Simulation summary

Q: What does harmonic transition-state theory on r2SCAN+rVV10//rev-vdW-DF2 give for the surface reaction SiHBr2_ads → SiHBr_ads + Br_ads on tetragonal MoSi2(110) terminated by both Mo and Si atoms (remark: the same calculation in rev-vdW-DF2 missed its lab check on barriers; the saddle has no imaginary mode on a rigid slab; the saddle is mainly another motion than the bond's breaking)?
A: The log10 of the rate constant of the forward reaction in s⁻¹ at 200 °C is 9.9, the log10 of the rate constant of the forward reaction in s⁻¹ at 300 °C is 10.5, the log10 of the rate constant of the forward reaction in s⁻¹ at 400 °C is 10.8 and the log10 of the site-normalized backward rate constant in s⁻¹ at unit coverages, 300 °C is 7.9.

Q: What does harmonic transition-state theory on RPBE//rev-vdW-DF2 give for the dissociation of adsorbed Si2Cl6 into adsorbed SiCl2SiCl3 and Cl on the Co/Si-terminated CoSi2(110) surface (remark: DFT didn't follow the whole path; the reactant is unbound in this method, so this means little)?
A: The log10 of the rate constant of the forward reaction in s⁻¹ at 200 °C is 5.2, the log10 of the rate constant of the forward reaction in s⁻¹ at 300 °C is 6.4 and the log10 of the rate constant of the forward reaction in s⁻¹ at 400 °C is 7.2.

Q: What does harmonic transition-state theory on optB88-vdW//rev-vdW-DF2 give for the reaction Mo(NH2)I4* → Mo(NH)I4* + H* on Mo/N-terminated β-Mo2N(001) (remark: the same calculation in rev-vdW-DF2 missed its lab check on barriers; close to its periodic image, so may depend on the cell's size)?
A: The log10 of the rate constant of the forward reaction in s⁻¹ at 200 °C is 1.2, the log10 of the rate constant of the forward reaction in s⁻¹ at 300 °C is 3.4 and the log10 of the rate constant of the forward reaction in s⁻¹ at 400 °C is 4.9.

Q: What does harmonic transition-state theory on r2SCAN+rVV10//rev-vdW-DF2 give for the reaction Sc(Me-amd)Cp2* → Sc(Me-amd)(Cp)* + (Cp)* on Al/Sc-terminated Al3Sc(111) (Me-amd: N,N'-dimethylacetamidinate) (remark: the same calculation in rev-vdW-DF2 missed its lab check on barriers; no saddle, as the path falls straight to the products)?
A: The log10 of the rate constant of the forward reaction in s⁻¹ at 200 °C is 9.4, the log10 of the rate constant of the forward reaction in s⁻¹ at 300 °C is 9.6, the log10 of the rate constant of the forward reaction in s⁻¹ at 400 °C is 9.7, the log10 of the site-normalized backward rate constant in s⁻¹ at unit coverages, 300 °C is -0.3 and the log10 of the reactive sticking probability at 300 °C is 0.0.

Task: estimate the harmonic transition-state theory on r2SCAN+rVV10//rev-vdW-DF2 result for the reaction Hf(NH2)Cp2Cl2* → HfCp2(NH)Cl2* + H* on Hf/N-terminated HfN(100) (remark: the same calculation in rev-vdW-DF2 missed its lab check on barriers; an adsorbate's ring lies on the surface, and has nearly left its metal).
Answer: log10 of the rate constant of the forward reaction in s⁻¹ at 200 °C 4.2, log10 of the rate constant of the forward reaction in s⁻¹ at 300 °C 5.7 and log10 of the rate constant of the forward reaction in s⁻¹ at 400 °C 6.7

Task: estimate the harmonic transition-state theory on optB88-vdW//rev-vdW-DF2 result for adsorbed AlClI3 → adsorbed AlClI2 + adsorbed I on η2-CuAl(001) with Al/Cu termination, lattice axes labelled so that b < c < a (remark: the same calculation in rev-vdW-DF2 missed its lab check on barriers).
Answer: log10 of the rate constant of the forward reaction in s⁻¹ at 200 °C 12.1, log10 of the rate constant of the forward reaction in s⁻¹ at 300 °C 12.1, log10 of the rate constant of the forward reaction in s⁻¹ at 400 °C 12.1 and log10 of the site-normalized backward rate constant in s⁻¹ at unit coverages, 300 °C 10.2

Q: What does harmonic transition-state theory on optB88-vdW//rev-vdW-DF2 give for the elementary step NH3(ad) → NH2(ad) + H(ad) on acac-modified Rh(211) (ligand density 1.7 nm⁻²) (1.78 nm² cell, acac: acetylacetonate) (remark: the same calculation in rev-vdW-DF2 missed its lab check on clean surfaces' barriers)?
A: The log10 of the rate constant of the forward reaction in s⁻¹ at 200 °C is 2.3, the log10 of the rate constant of the forward reaction in s⁻¹ at 300 °C is 4.2, the log10 of the rate constant of the forward reaction in s⁻¹ at 400 °C is 5.5 and the log10 of the site-normalized backward rate constant in s⁻¹ at unit coverages, 300 °C is 2.2.

Q: What does harmonic transition-state theory on optB88-vdW//rev-vdW-DF2 give for TiF4* + Si* → TiF3* + SiF* on the Si/Ti-terminated Ti5Si3(0001) surface (remark: the same calculation in rev-vdW-DF2 missed its lab check on barriers; the program warned about an electronic state; a lower path, on which other bonds change too, may exist)?
A: The log10 k_fwd (s⁻¹ per site, unit coverages) at 200 °C is -2.3, the log10 k_fwd (s⁻¹ per site, unit coverages) at 300 °C is 0.3, the log10 k_fwd (s⁻¹ per site, unit coverages) at 400 °C is 2.2 and the log10 of the site-normalized backward rate constant in s⁻¹ at unit coverages, 300 °C is 0.7.

Q: What does harmonic transition-state theory on rev-vdW-DF2 give for the reaction SiHCl3* → SiCl3* + H* on Si-terminated Mo3Si(110) precovered with 3.7 N(CH3)2 per nm² (1.35 nm² cell) (remark: this method missed its lab check on clean surfaces' barriers; the layer rearranges into a higher form than its reference, and a lower one may exist; the search may have missed a lower arrangement of the layer; may be too fast, as any rise to the separated fragments isn't counted)?
A: The log10 of the rate constant of the forward reaction in s⁻¹ at 200 °C is 5.7, the log10 of the rate constant of the forward reaction in s⁻¹ at 300 °C is 6.8 and the log10 of the rate constant of the forward reaction in s⁻¹ at 400 °C is 7.5.

Q: What does harmonic transition-state theory on rev-vdW-DF2 give for Ni(CH2CHCH2)* → Ni* + CH2CHCH2* on the Si-terminated NiSi2(111) surface with 7.8 Si nm⁻² preadsorbed (1.15 nm² cell) (remark: this method missed its lab check on clean surfaces' barriers; the surface itself rearranges; the saddle has no imaginary mode on a rigid slab; DFT didn't follow the whole path)?
A: The log10 of the rate constant of the forward reaction in s⁻¹ at 200 °C is 1.3, the log10 of the rate constant of the forward reaction in s⁻¹ at 300 °C is 3.5, the log10 of the rate constant of the forward reaction in s⁻¹ at 400 °C is 5.1 and the log10 of the site-normalized backward rate constant in s⁻¹ at unit coverages, 300 °C is 1.1.

Task: estimate the harmonic transition-state theory on rev-vdW-DF2 result for the reaction H2O* → OH* + H* on Ir(111) precovered with 2.9 CH2CHCH2 per nm² (1.03 nm² cell) (remark: this method missed its lab check on clean surfaces' barriers).
Answer: log10 of the rate constant of the forward reaction in s⁻¹ at 200 °C 5.7, log10 of the rate constant of the forward reaction in s⁻¹ at 300 °C 6.5, log10 of the rate constant of the forward reaction in s⁻¹ at 400 °C 7.1 and log10 of the site-normalized backward rate constant in s⁻¹ at unit coverages, 300 °C 7.7

Task: estimate the harmonic transition-state theory on rev-vdW-DF2 result for the reaction MoO2(acac)2* + H* → MoO2(acac)* + Hacac* on Mo(110) precovered with 4.6 H per nm² (1.75 nm² cell, Hacac: acetylacetone (enol), acac: acetylacetonate) (remark: this method missed its lab check on clean surfaces' barriers; an adsorbed state may be short-lived; the barrier may be too high, as the path starts above the reactants' lowest state; the barrier may be too low, as DFT didn't follow the whole path; a lower path may have been missed; only an estimate, as no saddle converged; may be too fast, as any rise to the separated fragments isn't counted).
Answer: log10 k_fwd (s⁻¹ per site, unit coverages) at 200 °C -8.0, log10 k_fwd (s⁻¹ per site, unit coverages) at 300 °C -4.1 and log10 k_fwd (s⁻¹ per site, unit coverages) at 400 °C -1.4

Q: What does harmonic transition-state theory on rev-vdW-DF2 give for the reaction Ru(Me-amd)2(CO)2* → Ru(CH3NC(CH3)NCH2)(Me-amd)(CO)2* + H* on Al-terminated RuAl(100) precovered with 14.9 Al per nm² (1.61 nm² cell, Me-amd: N,N'-dimethylacetamidinate) (remark: this method missed its lab check on clean surfaces' barriers; the surface itself rearranges; the layer is metastable; may be too fast, as any rise to the separated fragments isn't counted)?
A: The log10 of the rate constant of the forward reaction in s⁻¹ at 200 °C is -1.3, the log10 of the rate constant of the forward reaction in s⁻¹ at 300 °C is 1.2, the log10 of the rate constant of the forward reaction in s⁻¹ at 400 °C is 3.0 and the log10 of the reactive sticking probability at 300 °C is -2.5.

Task: estimate the harmonic transition-state theory on r2SCAN+rVV10//rev-vdW-DF2 result for CH3CH(CH3)OH* → CH3CH(CH2)OH* + H* on Cp-precovered Ru(0001) (1.9 Cp/nm²) (1.59 nm² cell) (remark: the same calculation in rev-vdW-DF2 missed its lab check on clean surfaces' barriers; may be too fast, as any rise to the separated fragments isn't counted).
Answer: log10 of the rate constant of the forward reaction in s⁻¹ at 200 °C 6.6, log10 of the rate constant of the forward reaction in s⁻¹ at 300 °C 7.6 and log10 of the rate constant of the forward reaction in s⁻¹ at 400 °C 8.3

Q: What does harmonic transition-state theory on r2SCAN+rVV10//rev-vdW-DF2 give for the surface reaction cyclo[CH(SiI)CHCHCHCH]* → cyclo[CH(Si)CHCHCHCH]* + I* over the Si-terminated (021) facet of C49-phase TiSi2 (axes a < c < b) (remark: the same calculation in rev-vdW-DF2 missed its lab check on barriers; the barrier may be too low, as DFT didn't follow the whole path)?
A: The log10 of the rate constant of the forward reaction in s⁻¹ at 200 °C is 7.4, the log10 of the rate constant of the forward reaction in s⁻¹ at 300 °C is 8.3, the log10 of the rate constant of the forward reaction in s⁻¹ at 400 °C is 8.9 and the log10 of the site-normalized backward rate constant in s⁻¹ at unit coverages, 300 °C is 3.3.

Task: estimate the harmonic transition-state theory on r2SCAN+rVV10//rev-vdW-DF2 result for loss of SiH3 from adsorbed Si3H8, giving SiH3SiH2* and SiH3*, on Si-terminated TaSi2(10-12) already carrying 3.9 N(CH3)2 per nm² (1.53 nm² cell) (remark: the same calculation in rev-vdW-DF2 missed its lab check on clean surfaces' barriers; an adsorbed state may be short-lived; it may split as it lands; the surface itself rearranges; the layer rearranges into a higher form than its reference, and a lower one may exist; only an estimate, as no saddle converged).
Answer: log10 of the rate constant of the forward reaction in s⁻¹ at 200 °C 1.2, log10 of the rate constant of the forward reaction in s⁻¹ at 300 °C 2.7 and log10 of the rate constant of the forward reaction in s⁻¹ at 400 °C 3.7

Task: estimate the harmonic transition-state theory on rev-vdW-DF2 result for H loss from adsorbed Rh(CH2CHCH2)(CO)2 to give Rh(CH2CHCH)(CO)2* and H* on the Al/Rh termination of RhAl(110) in the presence of preadsorbed Rh (15.8 atoms nm⁻²) (1.01 nm² cell) (remark: this method missed its lab check on clean surfaces' barriers; it may split as it lands; may be too fast, as any rise to the separated fragments isn't counted).
Answer: log10 of the rate constant of the forward reaction in s⁻¹ at 200 °C 12.0, log10 of the rate constant of the forward reaction in s⁻¹ at 300 °C 12.1 and log10 of the rate constant of the forward reaction in s⁻¹ at 400 °C 12.2

Q: What does harmonic transition-state theory on optB88-vdW//rev-vdW-DF2 give for the surface reaction SiH3CH3_ad → SiH2CH3_ad + H_ad on Si-terminated WSi2(112) (tetragonal phase) in the presence of 6.4 coadsorbed Br per nm² (1.24 nm² cell) (remark: the same calculation in rev-vdW-DF2 missed its lab check on clean surfaces' barriers; the surface itself rearranges; the layer has a lower arrangement that the search missed)?
A: The log10 of the rate constant of the forward reaction in s⁻¹ at 200 °C is -0.9, the log10 of the rate constant of the forward reaction in s⁻¹ at 300 °C is 0.9 and the log10 of the rate constant of the forward reaction in s⁻¹ at 400 °C is 2.2.

Task: estimate the harmonic transition-state theory on r2SCAN+rVV10//rev-vdW-DF2 result for the reaction SiH2Cl2* → SiHCl2* + H* on Si-terminated PtSi(011) (axes b < a < c) precovered with 5.1 F per nm² (1.58 nm² cell) (remark: the same calculation in rev-vdW-DF2 missed its lab check on clean surfaces' barriers).
Answer: log10 of the rate constant of the forward reaction in s⁻¹ at 200 °C 7.0, log10 of the rate constant of the forward reaction in s⁻¹ at 300 °C 7.7, log10 of the rate constant of the forward reaction in s⁻¹ at 400 °C 8.3 and log10 of the site-normalized backward rate constant in s⁻¹ at unit coverages, 300 °C 7.8

Q: What does harmonic transition-state theory on rev-vdW-DF2 give for the reaction (Cp)* → cyclo[CCHCHCHCH]* + H* on Si-terminated HfSi(210) (axes b < c < a) (remark: this method missed its lab check on barriers)?
A: The log10 of the rate constant of the forward reaction in s⁻¹ at 200 °C is -0.3, the log10 of the rate constant of the forward reaction in s⁻¹ at 300 °C is 1.9, the log10 of the rate constant of the forward reaction in s⁻¹ at 400 °C is 3.5 and the log10 of the site-normalized backward rate constant in s⁻¹ at unit coverages, 300 °C is 1.7.

Task: estimate the harmonic transition-state theory on r2SCAN+rVV10//rev-vdW-DF2 result for the reaction Ti(N(CH3)2)2(HCl)N* → Ti(N(CH3)2)2N* + HCl* on N/Ti-terminated TiN(100) (remark: the same calculation in rev-vdW-DF2 missed its lab check on barriers; only an estimate, as no saddle converged; a reactant or product has no intact minimum).
Answer: log10 of the rate constant of the forward reaction in s⁻¹ at 200 °C 5.1, log10 of the rate constant of the forward reaction in s⁻¹ at 300 °C 6.2 and log10 of the rate constant of the forward reaction in s⁻¹ at 400 °C 7.0

Q: What does harmonic transition-state theory on r2SCAN+rVV10//rev-vdW-DF2 give for the reaction Pt(CH3)2(cod)* + O* → Pt(CH2)(CH3)(cod)* + OH* on Pt(111) (cod: 1,5-cyclooctadiene) (remark: the same calculation in rev-vdW-DF2 missed its lab check on barriers; a lower path, on which other bonds change too, may exist; a much lower path may exist)?
A: The log10 k_fwd (s⁻¹ per site, unit coverages) at 200 °C is -4.9, the log10 k_fwd (s⁻¹ per site, unit coverages) at 300 °C is -1.7 and the log10 k_fwd (s⁻¹ per site, unit coverages) at 400 °C is 0.5.

Task: estimate the harmonic transition-state theory on optB88-vdW//rev-vdW-DF2 result for the reaction Co(cyclo[CCHCHCHCH])(Cp)* → Co(Cp)* + cyclo[CCHCHCHCH]* on Co(0001) (remark: the same calculation in rev-vdW-DF2 missed its lab check on barriers; an adsorbate's ring lies on the surface, and has nearly left its metal; the saddle has no imaginary mode on a rigid slab).
Answer: log10 of the rate constant of the forward reaction in s⁻¹ at 200 °C 5.3, log10 of the rate constant of the forward reaction in s⁻¹ at 300 °C 6.7 and log10 of the rate constant of the forward reaction in s⁻¹ at 400 °C 7.6

Q: What does harmonic transition-state theory on RPBE//rev-vdW-DF2 give for the surface reaction AlCl2F* → AlCl2* + F* on IrAl (110), Al/Ir-terminated, carrying 11.7 F per nm² beforehand (1.02 nm² cell) (remark: the surface itself rearranges; an adsorbed state may be short-lived; the layer has a lower arrangement that the search missed; the layer rearranges into a higher form than its reference, and a lower one may exist; may include a further rebuilding of the surface; only an estimate, as no saddle converged; may be too fast, as any rise to the separated fragments isn't counted)?
A: The log10 of the rate constant of the forward reaction in s⁻¹ at 200 °C is -0.4, the log10 of the rate constant of the forward reaction in s⁻¹ at 300 °C is 2.1 and the log10 of the rate constant of the forward reaction in s⁻¹ at 400 °C is 3.8.

Q: What does harmonic transition-state theory on optB88-vdW//rev-vdW-DF2 give for the reaction Al(CH3CH(CH2)CH3)(dmap)* → Al(CH3CH(CH2)CH3)* + dmap* on Al-terminated Ni2Al3(10-11) (dmap: 1-dimethylamino-2-propoxide) (remark: the same calculation in rev-vdW-DF2 missed its lab check on barriers; DFT didn't follow the whole path)?
A: The log10 of the rate constant of the forward reaction in s⁻¹ at 200 °C is 3.5, the log10 of the rate constant of the forward reaction in s⁻¹ at 300 °C is 5.1, the log10 of the rate constant of the forward reaction in s⁻¹ at 400 °C is 6.2 and the log10 of the site-normalized backward rate constant in s⁻¹ at unit coverages, 300 °C is 3.9.

Task: estimate the harmonic transition-state theory on RPBE//rev-vdW-DF2 result for the reaction NiCl2* → NiCl* + Cl* on Al/Ni-terminated NiAl(110) precovered with 7.5 CH3 per nm² (0.94 nm² cell) (remark: the layer rearranges into a higher form than its reference, and a lower one may exist; the layer has a lower arrangement that the search missed; the saddle has no imaginary mode on a rigid slab; the barrier may be too low, as DFT didn't follow the whole path).
Answer: log10 of the rate constant of the forward reaction in s⁻¹ at 200 °C 8.8, log10 of the rate constant of the forward reaction in s⁻¹ at 300 °C 9.5 and log10 of the rate constant of the forward reaction in s⁻¹ at 400 °C 10.0

Task: estimate the harmonic transition-state theory on RPBE//rev-vdW-DF2 result for the reaction SiCl4* → SiCl3* + Cl* on Ni-terminated δ-Ni2Si(100) (axes b < a < c) precovered with 13.4 Si per nm² (1.05 nm² cell) (remark: the saddle is mainly another motion than the bond's breaking; the reactant is unbound in this method, so this means little).
Answer: log10 of the rate constant of the forward reaction in s⁻¹ at 200 °C 3.8, log10 of the rate constant of the forward reaction in s⁻¹ at 300 °C 5.3 and log10 of the rate constant of the forward reaction in s⁻¹ at 400 °C 6.3

Task: estimate the harmonic transition-state theory on rev-vdW-DF2 result for the dissociation of adsorbed CHCHCHCHCHCH into adsorbed CHCHCHCHCCH and H on W(110) (remark: this method missed its lab check on barriers).
Answer: log10 of the rate constant of the forward reaction in s⁻¹ at 200 °C 12.2, log10 of the rate constant of the forward reaction in s⁻¹ at 300 °C 12.3, log10 of the rate constant of the forward reaction in s⁻¹ at 400 °C 12.4 and log10 of the site-normalized backward rate constant in s⁻¹ at unit coverages, 300 °C 3.3

Task: estimate the harmonic transition-state theory on optB88-vdW//rev-vdW-DF2 result for adsorbed SiH4 → adsorbed SiH3 + adsorbed H on Ni/Si-terminated NiSi(111) bearing 1.9 Me-amd ligands per nm² (1.54 nm² cell, Me-amd: N,N'-dimethylacetamidinate) (remark: the same calculation in rev-vdW-DF2 missed its lab check on clean surfaces' barriers; an adsorbed state may be short-lived; the search may have missed a lower arrangement of the layer).
Answer: log10 of the rate constant of the forward reaction in s⁻¹ at 200 °C 5.3, log10 of the rate constant of the forward reaction in s⁻¹ at 300 °C 6.2 and log10 of the rate constant of the forward reaction in s⁻¹ at 400 °C 6.8

Q: What does harmonic transition-state theory on optB88-vdW//rev-vdW-DF2 give for the reaction Cu(hfac)(cod)* → Cu(hfac)* + cod* on Al-terminated θ-CuAl2(001) precovered with 1.6 hfac per nm² (1.83 nm² cell, cod: 1,5-cyclooctadiene, hfac: hexafluoroacetylacetonate) (remark: the same calculation in rev-vdW-DF2 missed its lab check on clean surfaces' barriers; the surface itself rearranges; the layer rearranges into a higher form than its reference, and a lower one may exist; an adsorbed state may be short-lived; it may split as it lands; the barrier may be far too high, as the path may not begin at the reactant's lowest pose; may be too fast, as any rise to the separated fragments isn't counted; further bonds break past the saddle)?
A: The log10 of the rate constant of the forward reaction in s⁻¹ at 200 °C is 0.4, the log10 of the rate constant of the forward reaction in s⁻¹ at 300 °C is 2.7 and the log10 of the rate constant of the forward reaction in s⁻¹ at 400 °C is 4.4.

Task: estimate the harmonic transition-state theory on optB88-vdW//rev-vdW-DF2 result for the reaction Al(CH3)3* + ZrBr4* → Al(CH3)3Br* + ZrBr3* on Al-terminated D023-ZrAl3(110) (remark: the same calculation in rev-vdW-DF2 missed its lab check on barriers; close to its periodic image, so may depend on the cell's size).
Answer: log10 k_fwd (s⁻¹ per site, unit coverages) at 200 °C -2.8, log10 k_fwd (s⁻¹ per site, unit coverages) at 300 °C 0.0, log10 k_fwd (s⁻¹ per site, unit coverages) at 400 °C 2.0 and log10 of the site-normalized backward rate constant in s⁻¹ at unit coverages, 300 °C 5.1